Calculated properties

According to r2SCAN+rVV10, tetragonal La2O2Te (I4/mmm) (partner: Al(111), face: (1 0 0)) has a r2SCAN+rVV10 work of adhesion W_ad with Al(111) of 1.11 J/m2, a r2SCAN+rVV10 wetting ratio with Al(111) of 0.506 and an interfacial energy γ with the aluminum (111) surface calculated using r2SCAN+rVV10 of 1.32 J/m2.